crystal	space group	case	theory	remark	result
TiTaMo4	F-43m	-	DFT-r2SCAN	-	density 10.02 g/cm^3; mean NN distance 2.768 angstrom; a 7.404 angstrom; average distance from Mo to its 6 nearest neighbors 2.618 angstrom
TaMoRu2Si2	Pmm2	1 + 1 superlattice	DFT-r2SCAN	-	V/N 14.3 Å³ per atom
M'-type GdO<sub>4</sub>Ta	-	-	DFT-HSE06	-	calculated band gap 5.54 eV
BaCu2O2	I41/amd	-	PBEsol+D3	doubtful: it includes the strain energy of another functional's geometry	formation energy from the elements -1.29 eV per atom
trigonal CNb<sub>2</sub>	P-3m1	-	DFT-HSE06	-	V/N 13.9 Å³ per atom
In3Ga3P4As2	C222	1 + 1 superlattice	DFT (LDA)	-	average electron effective mass 0.04 mₑ
trigonal Co<sub>4</sub>Ni<sub>6</sub>PdPt	P3m1	superlattice with a 1 + 1 repeat	OFR2	-	density of states N(E) averaged over approximately E<sub>F</sub> ± 0.4 eV 1.180 states/eV per atom; spin polarisation of the electronic states near the Fermi level -69.42 %; maximum atom-resolved spin moment 1.837 μB
YGaSiGe	P4/mmm	2 + 2 superlattice	DFT-HSE06	-	formation energy from the elements -0.39 eV per atom